r²SCAN+rVV10 run on Pd(111) on ZnTiO3(10−14) (ilmenite structure) (remark: this method failed a lab check: a work of adhesion's change between two substrates) finished: work of separation = 1.30 J/m², work of adhesion (at most twice the metal's surface energy) = 1.30 J/m², contact angle = 108 degrees
r2SCAN run on Cu3ScO6 in C2/m finished: formation energy = -1.30 eV per atom
r²SCAN+rVV10 with HSE06 band edges run on bilayer with ZrS₃ on top of MgAl₂Se₄ finished: electron barrier from the lower sheet into the upper = -1.28 eV
r²SCAN+rVV10 with HSE06 band edges run on P63/mmc Mg(0001) on C2/m Lu2Si2O7(110) (remark: this method failed a lab check: a barrier's change between two metals on one substrate) finished: electron barrier = 1.32 eV, hole barrier = 5.40 eV
r²SCAN+rVV10 run on Aea2 Si₂CN₄ (100) grown on Pnna GeAsSe (001) finished: work of separation = 0.277 J/m², shortest distance across = 1.87 Å, interface dipole = 0.363 eV
r²SCAN+rVV10 run on P6/mmm NbB₂ (112̄0) grown on Pnma TiSi (001) finished: work of separation = 2.87 J/m², shortest distance across = 2.14 Å, contact potential = 0.827 eV
r²SCAN+rVV10 with HSE06 band edges run on P1̄ Nb₂Se₉ (001)/I4/mcm Ba₃TiS₅ (001) finished: valence offset (film less substrate) = -0.379 eV, conduction offset (film less substrate) = -1.09 eV
r2SCAN run on AgCd/a-ZrO₂ (remark: a learned potential made the glass; this method failed a lab check: effective work function on HfO₂) finished: effective work function = 3.95 eV